Calculated properties

trigonal V2N (P-31m, #162), Li-for-vanadium substitution | RPBE on r2SCAN geometries (remark: not checked against measurements) | defect formation energy of dissolved Li, chemical potentials fixed by bulk Li and bulk V: 1.11 eV
Ge (Fd-3m) substitutionally doped with 1.4×10²¹ cm⁻³ Ti (3.12 at.%), neutral dopants in a periodic supercell, undoped r2SCAN lattice parameters, without SOC, CBM taken at L | HSE06 on r2SCAN geometries (remark: this method missed its lab check; other states lie between the host-like edges; the band edge that is followed isn't the host's outermost in this method) | theoretical change in the gap between the host-like VBM and CBM on doping: 0.397 eV
tetragonal (P4mm) PbZr0.5Ti0.5O3(001) sandwiched between short-circuited Pd(001) electrodes, 17 cation planes, PbO-terminated, ordered alloy, fcc Pd strained to the film, single domain | LDA on r2SCAN+rVV10 geometries (remark: the same calculation in HSE06 missed its lab check; an interface reacted) | n-type Schottky barrier with polarisation pointing away from the interface: 1.51 eV | n-type Schottky barrier with polarisation pointing towards the interface: 1.72 eV | E_F − E_V at the interface that the polarisation points away from: 0.82 eV | hole SBH at the interface on the head side of the polarization vector: 0.61 eV
wurtzite AlN, Mn-for-Al substitution, charge +1, spin 3/2, about Cs symmetry, nucleus: Al with 4 N at 1.87 to 1.94 Å, 3.05 Å from the atom with the most spin, mean of 2 alike | r2SCAN on HSE06 geometries (remark: the isotropic part lacks core polarization) | isotropic component of the aluminum-27 hyperfine interaction: 3.82 MHz | ²⁷Al anisotropic hyperfine constant b (A∥ = a + 2b): 0.81 MHz
InAlP2 (P-4m2), Sc on Al's site | r2SCAN meta-GGA | Bader charge on Sc for defect charge state q = 0: 1.74 e
0.25 ML O(fcc)/Ir(111)-(2×2), C atom (bonded to 3 H and C) of intact adsorbed EtCOOH, coverage 0.98 × 10¹⁴ cm⁻² | r2SCAN+rVV10 (remark: at best metastable, as a reacted form is lower) | C-H bond distance: 1.09 Å | d(C–C): 1.52 Å | vertical offset Δz from the highest non-H atom of the pre-adsorption surface: 3.0 Å
reaction Co(Me-amd)2* → Co(CH3NC(CH2)NCH3)(Me-amd)* + H* on Si-terminated CoSi2(111) precovered with 8.1 Cl per nm², 1.49 nm² cell, Me-amd: N,N'-dimethylacetamidinate | harmonic transition-state theory on rev-vdW-DF2 (remark: this method missed its lab check on clean surfaces' barriers; the surface itself rearranges; includes a transfer of charge that depends on the cell, and is probably overstated; may be too fast, as any rise to the separated fragments isn't counted) | log10 of the rate constant of the forward reaction in s⁻¹ at 200 °C: -14.0 | log10 of the rate constant of the forward reaction in s⁻¹ at 300 °C: -9.6 | log10 of the rate constant of the forward reaction in s⁻¹ at 400 °C: -6.5
the reaction HCOOH* → HCO* + OH* on Rh(111) precovered with 2.5 Me-amd per nm², 1.57 nm² cell, Me-amd: N,N'-dimethylacetamidinate | optB88-vdW//rev-vdW-DF2 (remark: the same calculation in rev-vdW-DF2 missed its lab check on clean surfaces' barriers; the barrier may be too high, as the path starts above the reactants' lowest state; the clean surface's value is doubtful; the clean surface's cell may differ in width) | ΔE_TS relative to the clean surface (gas-phase reference for both): -0.16 eV
a-InGaO (In:Ga = 1:1), O atom (bonded to 3 Ga at 1.88 to 1.94 Å), pristine structure from quench run 5 | r2SCAN meta-GGA (remark: such values missed their lab check; a learned potential made the glass) | ¹⁷O NMR quadrupolar coupling parameter C_Q: 4.64 MHz | EFG asymmetry parameter η: 0.30
TiSi2 (Fddd), interstitial Re | r2SCAN meta-GGA (remark: not checked against measurements; it pushes an atom of Ti off its site) | solution energy of Re relative to bulk Re: 2.75 eV
GaN (0001) slab carrying 0.75 Cl per top Ga, ligand transfer Cl* + HCOOH → HCOO* + HCl, which hands HCOO to a top Ga atom (originally bonded to 3 N and 2 Cl), periodic surface cell, 1.05 nm² in area | transition-state theory on RPBE//r2SCAN+rVV10 (remark: r2SCAN+rVV10 missed its lab check on barriers; a higher saddle may lie on the way; the polar slab has an unscreened field) | log10 of the rate of passing over the activation barrier in s⁻¹ per available site, gas reactant at 1 Torr, 150 °C: -19.0 | log10 of the rate of passing over the activation barrier in s⁻¹ per available site, gas reactant at 1 Torr, 250 °C: -15.3 | log10 of the rate of passing over the activation barrier in s⁻¹ per available site, gas reactant at 1 Torr, 350 °C: -12.8
Si(100)-(2×1), with one OH and one H on each dimer, and every OH on the same side of the row, C atom (in C4H12NSi; bonded to 3 H and C; one of 2 alike) of the adsorbed product of the step O-H* + SiH2(NEt2)2 → O-SiH2(NEt2)* + HNEt2, coverage 0.85 per nm² | r2SCAN ΔSCF on r2SCAN+rVV10 geometries (remark: not checked against measurements; the surface is metastable, as it has a lower form; the product may have lower forms) | core-level C 1s binding-energy shift relative to C bonded to 3 H and C in gaseous SiH2(NEt2)2: -0.48 eV | initial-state part of the C 1s shift (relative to C bonded to 3 H and C in gaseous SiH2(NEt2)2): 0.49 eV | final-state (screening) part of the C 1s shift (relative to C bonded to 3 H and C in gaseous SiH2(NEt2)2): -0.97 eV
interstitial Si near the interface of Si4O5N2 on Si(001), 0.3 Å into the amorphous Si4O5N2 from interface 1, bonded to 1 N + 3 Si at charge +2, bonded to 1 O + 2 Si at charge -2, Fermi level at the VBM of Si, against Si | r2SCAN meta-GGA (remark: one site in one model; includes a wider rearrangement of the stack; the defect moves or rebonds away from this site; not checked against measurements) | defect formation energy in charge state -2: 4.32 eV
slab model of the antipolar orthorhombic Pbca Hf0.5Zr0.5O2 (100) surface (free-standing, 6 cation layers), Miller indices referred to a 10.0 × 5.2 × 5.1 Å cell, alternating Hf and Zr planes, 2 HCl adsorbed per 27 Å² cell on each surface | HSE06 on r2SCAN+rVV10 geometries (remark: not checked against measurements) | surface energy σ (mean of both faces, relative to the crystal and free HCl at 0 K): -0.1 J/m^2 | total energy referenced to the bulk monoclinic (P21/c) crystal and isolated HCl molecules at T = 0 K: 15.7 meV per cation | parent bulk phase energy with the monoclinic (P21/c) bulk set to zero: 55.4 meV per cation
sapphire (Al2O3), Ga-Y pair (Ga(Al)–Y(Al)), charge -1, spin 1/2, about C1 symmetry, nucleus: Ga with 4 O at 1.88 to 2.23 Å, part of the defect and with the most spin | DD-PBE0 on HSE06 geometries (remark: this charge is never the stable one) | local spin population from Voronoi analysis: 0.420 electrons
dissociation of adsorbed SiH4 into adsorbed SiH3 and H on W-covered, Si-terminated tetragonal WSi2(112) (18.5 W nm⁻²), slab area 1.24 × 10⁻¹⁴ cm² per cell | optB88-vdW//rev-vdW-DF2 (remark: the same calculation in rev-vdW-DF2 missed its lab check on clean surfaces' barriers; an adsorbed state may be short-lived; the surface itself rearranges; the layer rearranges into a higher form than its reference, and a lower one may exist; the layer is metastable; only an estimate, as no saddle converged) | activation energy of the reverse reaction from the separately adsorbed products: 1.43 eV
fragmentation of surface-bound AlH(CH3)2 into AlH(CH3) and CH3 adsorbates on Al-terminated Al3Ti(110) after preadsorption of 8.6 × 10¹⁴ Br atoms/cm², slab area 1.4 × 10⁻¹⁴ cm² per cell | harmonic transition-state theory on r2SCAN+rVV10//rev-vdW-DF2 (remark: the same calculation in rev-vdW-DF2 missed its lab check on clean surfaces' barriers; the layer has a lower arrangement that the search missed; the barrier may be far too high, as the path may not begin at the reactant's lowest pose; the surface itself rearranges; counts from the reactant's rearranged layer; may include a further rebuilding of the surface; only an estimate, as no saddle converged) | decadic logarithm of the reactive sticking coefficient at 300 °C in the absence of blocking by the layer: -12.1
H-covered 4H-SiC(000-1) face (H:C = 1:1 in the top layer) after 9.2 H per nm² are replaced by F, removal of one surface atom as SiF4(g), periodic surface cell, 0.98 nm² in area | HSE06//r2SCAN+rVV10 (remark: not checked against measurements; a rebuilt layer, which a real surface needn't reach; an upper bound; on the hexagonally stacked one of this polytype's two terraces; this coverage is unstable against its neighbours, or a lower structure was missed) | E_removal (easiest site found, any ligands from the surface): 8.63 eV
first transition state (TS1) along the pathway by which H3PO4 breaks the Hf–O bond of Hf(OH)3-OHf(OH)3 (a cluster representing HfO2) in water, 1 further explicit water, etchant at 1 mol/L, a path on which the metal first binds the new group; at this point: Hf-O forms | ωB97M-V/SMD//B3LYP-D4 | bond order (Wiberg) of the Hf–O linkage to the departing fragment: 0.88 | intrinsic atomic orbital (IAO) charge on the Hf center: 1.86 e | IAO atomic charge on the departing O atom: -0.84 e | Hf-O Wiberg bond order (forming bond): 0.06
Sn diffusion along the coincidence interface of Rh(111) with Si-terminated 3C-SiC(111), commensurate 4:3 interface supercell, rotated 30°, SiC strained 0.7%/0.7% | DFT (PBEsol) (remark: the same calculation in r2SCAN missed its lab check; an idealized interface) | Q = E_f + E_m along [-101] (E_f = 0 if no defect must form): 3.28 eV | Q = E_f + E_m along [1-21] (E_f = 0 if no defect must form): 3.28 eV | minimum activation energy over directions, referenced to bulk diffusion: -0.48 eV | activation energy in the easiest direction minus the bulk value, plus the segregation energy: -0.59 eV
low-cristobalite SiO2(101) with 4.9 single silanol groups per square nanometre, reaction O-Sb(NMe2)2* + H → O-Sb(NMe2)(NMeCH2)* + H2 (hydrogen abstraction by a radical; following O-H* + Sb(NMe2)3 → O-Sb(NMe2)2* + HNMe2; the grafted Sb is bonded to one O of the surface), slab model with a 1.63 nm² lateral cell | ωB97M-V//r2SCAN+rVV10 (remark: not checked against measurements) | binding energy before reaction (negative if bound): 0.17 eV | energy of the separated products relative to the separated reactants: -0.46 eV | energy of reaction from isolated reactants to adsorbed products, before any product desorbs: -0.52 eV | energy required to desorb the gaseous product: 0.06 eV
cubic AlIr (Pm-3m, #221), Mg diffusing by the vacancy mechanism, on the Ir sublattice, in a pair with one Ir vacancy | r2SCAN meta-GGA (remark: this method missed its lab check; the ideal crystal is unstable in this method; an upper bound) | extrinsic diffusion activation energy (fixed vacancy concentration): 5.02 eV
Nb2O5 in the amorphous state, reaction Nb-O + H2S → Nb-SH + H-O of one molecule with one Nb-O bond, pre-reaction complex at one 2.01 Å bond chosen for a low-energy transition state, attacked Nb bonded to 5 O, leaving O bonded to 2 Nb, Nb–O–Nb angle 151° | r2SCAN+rVV10 (remark: a learned potential made the glass; other bonds change too) | Bader effective charge of the Nb being attacked: 2.82 e | Bader charge on the leaving O atom: -1.09 e | QTAIM charge of the molecule's S atom: 0.07 e | net atomic charge of the transferred H from Bader analysis: 0.04 e
C (Fd-3m), Os on C's site, charge +1, spin 1/2, about D2d symmetry | r2SCAN on HSE06 geometries (remark: another electronic state than HSE06's) | spin population summed over all C atoms: 0.31 electrons | spin population summed over all Os atoms: 0.69 electrons
Ge/Cu(100) (single adatom) | transition-state theory on r2SCAN+rVV10 (remark: this method missed its lab check on barriers; the prefactor is assumed, and may be tenfold off) | exchange rate per path with a surface atom at 25 °C: 0.23 s⁻¹ | exchange rate per path with a surface atom at 100 °C: 110 s⁻¹ | exchange rate per path with a surface atom at 250 °C: 110000 s⁻¹ | exchange rate per path with a surface atom at 400 °C: 5.4e+06 s⁻¹
Hf0.5Zr0.5O2 + 12.5 at.% Ga (cation basis), orthorhombic Pbca, antipolar, with 3.12% of O sites empty to balance the dopant charge, ε_xx = ε_yy = 0% referred to the polar phase's (111) plane, this phase's own lowest-energy orientation, one SQS realization, Hf14Zr14Ga4O62 | r2SCAN+rVV10 (remark: not checked against measurements) | film energy relative to the polar orthorhombic phase (Pca2_1) film: 19.5 meV per formula unit
zinc blende CdTe (F-43m, #216), P-vacancy pair (P(Te)–V(Cd)), charge -2, C3v symmetry, local vibrational mode: the highest of 2, 2-fold degenerate | r2SCAN meta-GGA | proportion of the vibrational mode's kinetic energy localised on the phosphorus of the defect: 0.88 | kinetic energy fraction of the mode localised on the largest contributor of the 3 Cd neighbours at 2.52 Å from the defect P: 0.04 | fraction of the mode's kinetic energy on a Cd atom 2.52 Å from the defect's P atom (2nd largest fraction among 3 such atoms): 0.04 | mode KE fraction on one Cd at 2.52 Å from defect P (3rd highest of 3 values): 0.04
tungstenite (WS2) (P63/mmc, #194), vacancy-H pair (V(S)–H(i)), 2H polytype, at the measured lattice, charge -1, C3v symmetry, atom: the defect's H, with 3 W and 1 S as neighbours | r2SCAN meta-GGA (remark: the ground state's spin is unsure) | largest principal self-force constant with all other atoms frozen: 5.21 eV/Å² | middle eigenvalue of the on-site force-constant matrix with all other atoms held fixed: 0.90 eV/Å² | lowest eigenvalue of the single-atom Hessian (all other atoms frozen): 0.88 eV/Å² | decrease in harmonic zero-point energy on replacing hydrogen with deuterium: 39 meV
amorphous In-Ga-Zn-O (In:Ga:Zn = 5:1:3), H on metal at an O vacancy holding one H (charge -1; with two electrons trapped on metals) | r2SCAN meta-GGA (remark: such values missed their lab check, which had only other elements; a learned potential made the glass; most sites may ionize in a larger cell; most sites are probably less stable than at charge +1) | ²H C_Q magnitude (mean of 18 sites): 0.056 MHz | unsigned quadrupolar coupling C_Q of the ²H nucleus, lowest value among 18 sites: 0.035 MHz | largest ²H NMR quadrupolar coupling magnitude C_Q in a set of 18 sites: 0.086 MHz | spread (1 s.d.) in the absolute value of the nuclear quadrupole coupling constant C_Q of ²H among 18 sites: 0.016 MHz | ²H NQCC magnitude abs(C_Q), averaged over the 7 sites where it is bonded to 1 In and 1 Zn: 0.046 MHz | mean abs(C_Q) of ²H over 4 sites coordinated by 2 Zn: 0.067 MHz
reaction MoO2(acac)2* → MoO(acac)2* + O* on Mo(321) precovered with 5.4 CO per nm², 1.67 nm² cell, acac: acetylacetonate | rev-vdW-DF2 (remark: this method missed its lab check on clean surfaces' barriers; the surface itself rearranges; the layer rearranges into a higher form than its reference, and a lower one may exist; the clean surface was searched harder than the layer; it binds differently on the clean surface) | ΔE_TS relative to the clean surface (gas-phase reference for both): 2.06 eV
the sublimation 1/3 Ga3(CH2SiMe3)6(N3)3(s) → GaC8H22N3Si2(g) (CH2SiMe3 has SMILES C[Si](C)(C)[CH2-]), molecular crystal, space group P-1, 2 formula units per primitive cell | r2SCAN+rVV10//rev-vdW-DF2 (remark: the same calculation in rev-vdW-DF2 missed its lab check on differences between like compounds) | magnitude of the static lattice energy (vibrations neglected): 156.4 kJ/mol | enthalpy of sublimation at 298 K, estimated as the static sublimation energy minus 2RT: 151.4 kJ/mol
a-GaZnO (Ga:Zn = 2:1), Zn atom (bonded to 3 O; 3.02 Å from the defect) at an O vacancy (charge +2; the missing O was bonded to 2 Ga and 1 Zn; nearest metals Zn at 2.6 Å, Zn at 3.0 Å, Ga at 3.1 Å, Ga at 3.2 Å and Ga at 3.6 Å) | r2SCAN meta-GGA (remark: not checked against measurements; a learned potential made the glass; without the cell's charged background, about 0.2 eV higher per unit of positive charge; with the core hole its sign may differ) | initial-state ΔBE(Zn 1s) vs. the Zn mean in the defect-free film: 0.53 eV | Zn 1s BE shift (initial state only, same atom, defective minus pristine): -0.24 eV